Simulation summary

According to r²SCAN+rVV10, HgMoO4 [C2/c] has a static permittivity of 12.1.

According to r²SCAN+rVV10, LiVRhGa [F-43m] has a static permittivity of 49.6.

At the r2SCAN level, K3GaO3 [C2/m] shows a static permittivity of 8.2.

At the r2SCAN level, LaBi2O4Br [P4/mmm] shows a static permittivity of 32.7.

According to r2SCAN, Cd(SCN)2 [P21/c] has a static permittivity of 11.8.

According to r²SCAN+rVV10, CsHfF5 [P4/m] has a static permittivity of 6.6.

According to r2SCAN, PbHgP2Se6 [P-1] has a static permittivity of 16.7.

According to r²SCAN+rVV10, NaAlP2O7 [P21/c] has a static permittivity of 9.0.